| formula | case | theory | remark | equilibrium charge state for E$_F$ = E$_{VBM}$ of a-La$_2$O$_3$ [e] | most stable charge state when E$_F$ lies at the CBM of a-La$_2$O$_3$ [e] |
|---|---|---|---|---|---|
| interstitial O near the interface of amorphous La2O3 on amorphous SiO2 | 3.2 Å into the amorphous La2O3 from interface 1, bonded to 4 La + 1 O at charge +2, bonded to 4 La at charge -2 | r2SCAN | one site in one model; shallow levels aren't counted; includes a wider rearrangement of the stack; the defect moves or rebonds away from this site; its depth differs with its charge | 2 | -2 |
| vacant O site near the boundary between non-crystalline La$_2$O$_3$ and non-crystalline HfO$_2$ | a-HfO$_2$ side, 2.2 Å from interface 2, site with 4 Hf nearest neighbors | TASK | one site in one model; shallow levels aren't counted; the defect moves or rebonds away from this site; a lower structure may be missing | 2 | -2 |